First-principles data

[rev-vdW-DF2] single platinum atom substituted into the rhodium lattice 1.8 Å beneath the (100) face: height of Pt above the clean surface's top atoms = -1.82 Å, displacement of Pt from the lattice site = 0.00 Å, distance from Pt to the nearest Rh = 2.66 Å, Bader charge of Pt = -0.21 e, largest displacement of a host atom = 0.03 Å
[HSE06+rVV10 on r2SCAN+rVV10 geometries] single Al atom on freestanding 1T-ZrS2 monolayer with two S vacancies at nearest sites on opposite faces, where it lands, in a periodic sheet of 46 atoms (remark: the spin state depends on the k-mesh): highest filled level relative to the vacuum (on the atom's side) = -5.19 eV, lowest empty level relative to the vacuum (on the atom's side) = -4.84 eV
[LAK on r2SCAN geometries] amorphous InGaZnO_x (In/Ga/Zn molar ratio 3/1/2), O atom (bonded to 1 In, 1 Ga and 2 Zn; 2.61 Å from the defect) at interstitial H (charge -1; as H on metal; nearest metals In at 1.7 Å, Ga at 1.9 Å, Zn at 2.9 Å, Ga at 3.0 Å and Ga at 3.2 Å) (remark: such values missed their lab check; a learned potential made the glass; usually not the lowest form at this charge): quadrupole coupling C_Q of ¹⁷O = -2.80 MHz
[PBEsol (partly with r2SCAN force constants) + Boltzmann transport (3- and 4-phonon and isotope scattering)] ZnTe [F-43m] (remark: well above measurements, though those samples conduct poorly): lattice thermal conductivity at 200 K = 36.4 W/(m K), lattice thermal conductivity at 300 K = 21.6 W/(m K), lattice thermal conductivity at 400 K = 14.7 W/(m K), lattice thermal conductivity at 600 K = 8.42 W/(m K); vs experiment: thermal conductivity = 0.18 W/(cm K) (cubic, 300 K)
[ωB97X-D3(BJ)] gaseous GeH2F⁻, singlet, anion of: fluorogermyl radical: Ge-H distance (center to ligand) = 1.620 Å, Ge-F distance = 1.859 Å, F-Ge-H angle = 96 degrees, H-Ge-H angle = 92 degrees
[DLPNO-CCSD(T)/CBS//B3LYP-D4 plus ωB97M-V/SMD solvation] HF2⁻ attack on a SiH2F-GeH3 cluster representing SiGe with Si–Ge bond rupture in aqueous medium, 3 further explicit waters, etchant at 1 mol/L, associative path (remark: this method missed its lab check; ωB97M-V's barriers for Ge and SiGe are far above those from measured etch rates): Gibbs energy barrier at 25 °C (largest rise from the reactants or any minimum reached first) = 48.3 kJ/mol, log10 of the Eyring rate per bond in s⁻¹ (25 °C, 1 mol/L of etchant) = 4.3
[HSE06 ΔSCF on r2SCAN+rVV10 geometries] a-InGaZnO4 functionalized with OH at 6.9 groups/nm², surface In atom (bonded to 5 O, and to Cl of the adsorbate; 1.2 Å below the adsorbate-free surface's top heavy atom) beside reacted TaCl5 (split into Cl4Ta (on In and O) and Cl (on Ga)), coverage 0.86 per nm² (remark: its lab check passed, but had no case like this; one small patch, and a learned potential made the glass; the surface is metastable, as it has a lower form; other products may be lower): core-level In 3d5/2 binding-energy shift (relative to the substrate's own line) = 0.60 eV
[ωB97M-V//ωB97X-D3(BJ)] gas-phase ion-pair formation e⁻ + AsH2(NMe2) → AsH2⁻ + NMe2⁺ + e⁻ (remark: not checked against measurements; a ground state's spin is unsure; the ion is taken intact, though it has a lower isomer): thermochemical threshold energy at 0 K = 9.88 eV
[ωB97M-V//r2SCAN+rVV10] amorphous SiO2 with a methylated surface, used as a model of SiOCH, having 2.8 Si-CH3 and 1.4 OH per square nanometer, inhibitor layer of trimethoxy(propyl)silane (bound by Si(nPr)(OMe)3 + H* → SiC5H13O2* + CH4O), 1.45 nm² cell (remark: r2SCAN+rVV10 missed its lab check on layers' densities and losses; another form might fill its gaps; one patch of a glass that a learned potential made; the slab may have a lower form; this layer may not form): saturation coverage (until sites run out or further molecules gain over 0.6 eV less than the first) = 0.7 molecules per nm²
[HISS] a-In-Ga-Zn-O (In:Ga:Zn = 4:2:3) containing an O_i defect, at a site where it rests at charge 0 as a peroxide ion, with O bonded to Ga at 1.92 Å, Zn at 2.08 Å, and O bonded to Zn at 1.94 Å, Zn at 1.99 Å (remark: a learned potential made the glass; not checked against measurements, and a related check on crystals missed; a single hole may be bound too weakly; one site in one model): transition level below conduction band (0/-1) = 0.83 eV, transition level below conduction band (-1/-2) = 1.67 eV, transition level above valence band (0/-1) = 2.36 eV, transition level above valence band (-1/-2) = 1.52 eV
[r2SCAN-D4//ωB97X-D3(BJ)] reaction SiClI(g) + e⁻ → SiCl⁺(g) + I(g) + 2e⁻ (remark: not checked against measurements): thermochemical threshold energy at 0 K = 10.44 eV
[r2SCAN+rVV10] amorphous TiO2 with 4.1 OH per 100 Å² of surface, reaction OH* + EtOH → OEt* + H2O (EtOH = ethanol), 1.46 nm² cell (remark: one patch of a glass that a learned potential made; the saddle may be that of another motion): H-O distance at the transition state (a bond that the reaction forms) = 0.97 Å, Ti-O distance at the transition state (a bond that the reaction forms) = 1.77 Å, O-H distance at the transition state (a bond that the reaction breaks) = 4.64 Å, Ti-O distance at the transition state (a bond that the reaction breaks) = 2.24 Å, lower bound on the transition state's imaginary frequency = 132 cm-1, zero-point correction to the transition-state energy (relative to the separated reactants) = 0.06 eV
[PBEsol on r2SCAN geometries] an extra Cu atom in amorphous Ta50C25N25, relaxed from the largest voids, mean over sites (remark: the same calculation in r2SCAN missed its lab check; a learned potential made the glass; single hops understate the barrier to diffusion): barrier of the easiest single hop = 1.49 eV, solution energy at the easiest hop's saddle (against bulk Cu) = 1.93 eV
[rev-vdW-DF2] splitting of AlH2(N(CH3)3)* into AlH2* and N(CH3)3* on the Al/Ir termination of IrAl(110) (remark: this method missed its lab check; a bond is so stretched that an adsorbate may be little more than its pieces; only an estimate, as no saddle converged): activation barrier from the adsorbed reactant = 0.87 eV
[HSE06 on r2SCAN geometries] amorphous InZnO_x (In/Zn = 1/1), Zn atom (bonded to 4 O; 3.50 Å from the defect) at interstitial H (charge -1; as a hydroxyl; nearest metals Zn at 2.7 Å, In at 2.7 Å, In at 2.8 Å, Zn at 2.8 Å and In at 3.0 Å) (remark: such values missed their lab check; a learned potential made the glass; it may ionize in a larger cell; metals trap two of the electrons, and in HSE06 such forms are almost never as stable as charge +1; includes a lasting rearrangement of the glass; the sign means little, as η is near 1): quadrupole coupling C_Q of ⁶⁷Zn = 22.5 MHz
[harmonic transition-state theory on RPBE//rev-vdW-DF2] SiCl2CH3* → CH3* + SiCl2* on Ni(111): log10 of the forward rate constant in s⁻¹ (200 °C) = 3.8, log10 of the forward rate constant in s⁻¹ (300 °C) = 5.3, log10 of the forward rate constant in s⁻¹ (400 °C) = 6.3, log10 of the backward rate constant in s⁻¹ (300 °C, per site at unit coverages) = 7.0
[ωB97M-V//ωB97X-D3(BJ)] removal of one neutral chlorine atom from gaseous WCl3(NH2)⁻ to leave WCl2(NH2)⁻ (remark: not checked against measurements; a ground state's spin is unsure): dissociation energy at 0 K = 4.75 eV
[r2SCAN+rVV10] Hf single atom on defective free-standing 1H-WSe2 monolayer with one missing W atom, where it lands from above: Bader charge of Hf = 1.86 e, Hirshfeld moment of Hf = 0.19 μB, net spin moment = 2 μB, shortest Hf-Se distance = 2.61 Å, shortest Hf-W distance = 3.29 Å
[hybrid DFT (HSE06)] B1 MgO, v_Mg-v_Mg associate, charge -2, spin 1, about D2h symmetry, nucleus: Mg with 6 O at 2.04 to 2.16 Å, 2.11 Å from the atom with the most spin, mean of 4 alike (remark: the isotropic part lacks core polarization): isotropic ²⁵Mg hyperfine coupling a = 1.17 MHz, axial ²⁵Mg hyperfine coupling b (A∥ = a + 2b) = -0.15 MHz
[r2SCAN with spin–orbit coupling] BaMg2Sn2 [P4/nmm], r2SCAN structure: mean Fermi velocity = 9.48 ×10⁵ m/s
[r2SCAN+rVV10] GaN(0001) surface with 3/4 ML NH2 and 1/4 ML NH3 atop Ga, after substitution of F for 2.9 NH2 per nm², reaction NH2(surface) + HF(g) → F(surface) + NH3(g), 1.05 nm² cell (remark: not checked against measurements; the polar slab has an unscreened field): mean reaction energy (from zero up to this coverage) = -1.14 eV, mean reaction energy (from 1.0 per nm² up to this coverage) = -1.07 eV
[r2SCAN+rVV10] bare Mo(110), reaction MoOF4 → MoF4* + O*, 1.12 nm² cell: Bader charge of the reacting O atom at the transition state = -1.12 e
[hybrid DFT (HSE06)] bixbyite In2O3, Zr_In defect, in its lowest form at each charge (remark: not checked against measurements): change in formation energy at a hydrostatic volume change of -1.5% (charge +1, Fermi level at the valence band top) = -9 meV, change in formation energy at a hydrostatic volume change of +1.5% (charge +1, Fermi level at the valence band top) = 11 meV, change in formation energy at -2% biaxial strain in the (001) plane in the most favourable orientation (charge +1, Fermi level at the valence band top) = 13 meV, change in formation energy at +2% biaxial strain in the (001) plane in the most favourable orientation (charge +1, Fermi level at the valence band top) = 30 meV, change in formation energy at -1% strain under uniaxial stress along [110] in the most favourable orientation (charge +1, Fermi level at the valence band top) = -4 meV, change in formation energy at +1% strain under uniaxial stress along [110] in the most favourable orientation (charge +1, Fermi level at the valence band top) = 0 meV
[r2SCAN+rVV10] polar o-Hf0.5Zr0.5O2 with 6.25% of the cations replaced by La and 1.56% of the O sites left vacant as compensation, clamped to the polar phase's (001) plane at +2% biaxial strain, in its own lowest orientation, one quasi-random Hf15Zr15La2O63 cell (remark: not checked against measurements): energy relative to the polar Pca21 film = -14.9 meV per formula unit